Computed values

Compound; System; Functional; Remark; Indium-115 quadrupolar coupling C_Q [MHz]
low-density non-crystalline InGaZnO4 (mass density 5.53 g/cm³); "In atom (bonded to 4 O; 2.87 Å from the defect) at interstitial H (charge -1; as H on metal; nearest metals Zn at 1.7 Å, In at 1.9 Å, Zn at 2.9 Å, In at 2.9 Å and In at 3.4 Å)"; HSE06 on r²SCAN geometries; "such values missed their lab check, which had only other elements; a learned potential made the glass; usually not the lowest form at this charge"; -160